First-principles data

## ZnBe₄Te₅ [P3m1, trigonal]
hybrid DFT (HSE06) results
calculated band gap: 2.40 eV

## InAlTe₂ [R3m, rhombohedral]
hybrid DFT (HSE06) results
calculated least direct gap: 1.70 eV

## SiP [Cm]
DFT (r2SCAN) results
density: 2.24 g/cm³
cohesive energy: 4.15 eV/atom
observed: SiP (Cmc21): density = 2.4 g/cm³ (powder)

## NaAlSn₅ [P2₁, monoclinic]
strained cells' levels (r²SCAN, without spin-orbit coupling) results
holes' deformation potential: 1.1 eV

## Li₂Ca₂GaAlN₄ [P2₁, monoclinic]
r²SCAN+rVV10 results
calculated band gap: 3.11 eV

## Na2NbN2 [R-3m]
r²SCAN+rVV10, from the optical spectrum results
plasma energy of the free electrons: 3.04 eV

## Sc2B4O9 [C2]
DFT (r2SCAN) results
net moment: 0.00 μB per atom

## ZrNb₂C₃ [P4/nmm, tetragonal]
DFT (r2SCAN) results
net moment: 0.00 μB per atom

## zirconium digermanide [Cmcm, orthorhombic]
DFT (r2SCAN) results
net moment: 0.00 μB per atom

## Li₃MgHf₁₂N₁₆ [Immm, orthorhombic]
r²SCAN, for the best-conducting or the mean polarisation results
energy of the lowest plasmon for the best-conducting or the mean polarisation: 2.16 eV

## strontium metatantalate [P4/mmm, tetragonal], carriers: electrons
HSE06 with spin-orbit coupling where it matters, at 300 K results
density-of-states mass of the electrons in HSE06: 0.76 mₑ

## TiCoRuAl (110) [F-43m, cubic], spin polarisation off
DFT-PBEsol results
work function: 4.59 eV

## Be2BAsSe2 [Cmc21], temperature: 300
DFT (r2SCAN) results
lattice thermal conductivity along c at 300 K by the Boltzmann equation in r2SCAN: 74.26 W/(m K)

## Nb₅TcNi₂B₆ [Cm, monoclinic], spin-orbit: if heavy
phonons alone in r²SCAN, at 300 K results
phonon-limited resistivity at 300 K: 41.65 μΩ cm
mean free path of electrons at 300 K in r2SCAN, with any correction for spin-orbit coupling: 4.9 nm

## BeAlRhSe₄ (110) [Imma, orthorhombic]
DFT (r2SCAN) results
remark: may be polar
surface energy: 0.65 J/m²

## PtHfO₄ [P2/m, monoclinic]
hybrid DFT (HSE06) results
calculated band gap: 2.31 eV